| Formula | Symmetry | System | Theory | Calculated band gap [eV] | experimental value |
|---|---|---|---|---|---|
| BaTiO3 | P21/m | - | GW (G0W0@r2SCAN) | 5.70 | BaTiO3 (perovskite, P4mm): band gap 3.3 eV (approximate) |
| (110)-oriented RuIr5 surface | P4/mmm | 7.6 Å film | HSE06 | 0.00 | - |
| Sc2GaSn3 | I41/amd | - | TM | 0.00 | - |
| ordered BaSn0.25Ge0.75O3 | P1 | - | r2SCANh | 4.35 | - |
| (110)-oriented Rb2KOCl surface | Cmcm | 15.8 Å film | HSE06 | 1.77 | - |
| TiPd2SiGe | I4mm | - | MS-PBEl | 0.00 | - |
| (111)-oriented WIr3 surface | Pm-3m | 8.9 Å film | HSEsol | 0.00 | - |
| MnTe2S6 | C2/m | freestanding sheet, 2 layers | HSE06 | 0.17 | - |